Simulation summary

Q: What does LAK on r²SCAN geometries give for bulk GaSb (F-43m) in which 3.12% of the gallium sites are occupied by cadmium (impurity density 5.5×10²⁰ cm⁻³) (periodic array of neutral dopants, at the undoped r2SCAN+rVV10 lattice, no spin-orbit coupling) (remark: not checked against measurements)?
A: The hole–dopant scattering potential (rms matrix element × cell volume) for states 0.52 Å⁻¹ apart and 0.30 eV from the band edge is 86 eV Å³.

Q: What does r2SCAN give for GaSb (F-43m) with a substitutional beryllium concentration of 1.1×10²¹ cm⁻³ (6.25% of the gallium sublattice) (periodic array of neutral dopants, at the undoped r2SCAN+rVV10 lattice, no spin-orbit coupling) (remark: not checked against measurements)?
A: The hole–dopant scattering potential (rms matrix element × cell volume) for states 0.73 Å⁻¹ apart and 0.32 eV from the band edge is 16 eV Å³.

Task: estimate the TASK on r²SCAN geometries result for bulk SiGe (F-43m) in which 3.12% of the silicon sites are occupied by beryllium (impurity density 7.3×10²⁰ cm⁻³) (ordered alloy, periodic array of neutral dopants, at the undoped r2SCAN lattice, no spin-orbit coupling) (remark: not checked against measurements).
Answer: hole–dopant scattering potential (rms matrix element × cell volume) for states 0.57 Å⁻¹ apart and 0.34 eV from the band edge 97 eV Å³

Q: What does LAK on r²SCAN geometries give for InAlP$_{2}$ (space group P-4m2) in which Mg replaces 6.25% of the Al atoms (6.8×10²⁰ cm⁻³) (ordered alloy, periodic array of neutral dopants, at the undoped r2SCAN lattice, no spin-orbit coupling) (remark: not checked against measurements)?
A: The hole–dopant scattering potential (rms matrix element × cell volume) for states 0.55 Å⁻¹ apart and 0.19 eV from the band edge is 37 eV Å³.

Task: estimate the r2SCAN result for BAs (F-43m) with a substitutional beryllium concentration of 2.3×10²¹ cm⁻³ (6.25% of the boron sublattice) (periodic array of neutral dopants, at the undoped r2SCAN lattice, no spin-orbit coupling) (remark: not checked against measurements).
Answer: hole–dopant scattering potential (rms matrix element × cell volume) for states 0.93 Å⁻¹ apart and 0.52 eV from the band edge 75 eV Å³

Task: estimate the TASK on r²SCAN+rVV10 geometries result for As-doped 2H-MoS$_{2}$ (P63/mmc) with 1.56% of S sites substituted (5.8×10²⁰ cm⁻³) (bulk layered crystal, periodic array of neutral dopants, at the undoped r2SCAN+rVV10 lattice, no spin-orbit coupling) (remark: not checked against measurements).
Answer: hole–dopant scattering potential (rms matrix element × cell volume) for states 0.57 Å⁻¹ apart and 0.48 eV from the band edge 61 eV Å³

Task: estimate the HSE06 on r²SCAN geometries result for GaAlAs$_{2}$ (P-4m2) at a substitutional Mg doping level of 1.4×10²¹/cm³ (12.5% of Ga positions) (ordered alloy, periodic array of neutral dopants, at the undoped r2SCAN lattice, no spin-orbit coupling) (remark: not checked against measurements).
Answer: hole–dopant scattering potential (rms matrix element × cell volume) for states 0.78 Å⁻¹ apart and 0.23 eV from the band edge 51 eV Å³

Q: What does r2SCAN give for BP (F-43m) with a substitutional beryllium concentration of 2.7×10²¹ cm⁻³ (6.25% of the boron sublattice) (periodic array of neutral dopants, at the undoped r2SCAN lattice, no spin-orbit coupling) (remark: not checked against measurements)?
A: The hole–dopant scattering potential (rms matrix element × cell volume) for states 0.98 Å⁻¹ apart and 0.48 eV from the band edge is 80 eV Å³.

Task: estimate the TASK on r²SCAN geometries result for InAlP$_{2}$ (space group P-4m2) in which Zn replaces 6.25% of the Al atoms (6.8×10²⁰ cm⁻³) (ordered alloy, periodic array of neutral dopants, at the undoped r2SCAN lattice, no spin-orbit coupling) (remark: not checked against measurements).
Answer: hole–dopant scattering potential (rms matrix element × cell volume) for states 0.55 Å⁻¹ apart and 0.19 eV from the band edge 47 eV Å³

Task: estimate the HSE06 on r²SCAN geometries result for bulk InAs (F-43m) in which 3.12% of the indium sites are occupied by calcium (impurity density 5.6×10²⁰ cm⁻³) (periodic array of neutral dopants, at the undoped r2SCAN+rVV10 lattice, no spin-orbit coupling) (remark: not checked against measurements).
Answer: hole–dopant scattering potential (rms matrix element × cell volume) for states 0.52 Å⁻¹ apart and 0.24 eV from the band edge 37 eV Å³

Q: What does r2SCAN give for bulk InAs (F-43m) in which 1.56% of the indium sites are occupied by mercury (impurity density 2.8×10²⁰ cm⁻³) (periodic array of neutral dopants, at the undoped r2SCAN+rVV10 lattice, no spin-orbit coupling) (remark: not checked against measurements)?
A: The hole–dopant scattering potential (rms matrix element × cell volume) for states 0.45 Å⁻¹ apart and 0.17 eV from the band edge is 71 eV Å³.

Q: What does TASK on r²SCAN geometries give for bulk ZnTe (F-43m) in which 1.56% of the zinc sites are occupied by sodium (impurity density 2.8×10²⁰ cm⁻³) (periodic array of neutral dopants, at the undoped r2SCAN+rVV10 lattice, no spin-orbit coupling) (remark: not checked against measurements)?
A: The hole–dopant scattering potential (rms matrix element × cell volume) for states 0.45 Å⁻¹ apart and 0.14 eV from the band edge is 23 eV Å³.

Q: What does TASK on r²SCAN geometries give for GaAlAs$_{2}$ (P-4m2) at a substitutional Be doping level of 1.4×10²¹/cm³ (12.5% of Ga positions) (ordered alloy, periodic array of neutral dopants, at the undoped r2SCAN lattice, no spin-orbit coupling) (remark: not checked against measurements)?
A: The hole–dopant scattering potential (rms matrix element × cell volume) for states 0.78 Å⁻¹ apart and 0.23 eV from the band edge is 23 eV Å³.

Q: What does r²SCAN on r²SCAN+rVV10 geometries give for N-doped HfS$_{2}$ (P3̅m1), 2.08% N_S, 6.2×10²⁰ cm⁻³ (bulk layered crystal, periodic array of neutral dopants, at the undoped r2SCAN+rVV10 lattice, no spin-orbit coupling) (remark: not checked against measurements)?
A: The hole–dopant scattering potential (rms matrix element × cell volume) for states 0.58 Å⁻¹ apart and 0.04 eV from the band edge is 29 eV Å³.

Task: estimate the TASK on r²SCAN geometries result for InAlP$_{2}$ (space group P-4m2) in which Zn replaces 3.12% of the Al atoms (3.4×10²⁰ cm⁻³) (ordered alloy, periodic array of neutral dopants, at the undoped r2SCAN lattice, no spin-orbit coupling) (remark: not checked against measurements).
Answer: hole–dopant scattering potential (rms matrix element × cell volume) for states 0.48 Å⁻¹ apart and 0.17 eV from the band edge 150 eV Å³

Q: What does LAK on r²SCAN geometries give for Si$_{3}$Ge (space group P-4m2) in which Ga replaces 1.56% of the Ge atoms (1.9×10²⁰ cm⁻³) (ordered alloy, periodic array of neutral dopants, at the undoped r2SCAN lattice, no spin-orbit coupling) (remark: not checked against measurements)?
A: The hole–dopant scattering potential (rms matrix element × cell volume) for states 0.40 Å⁻¹ apart and 0.08 eV from the band edge is 220 eV Å³.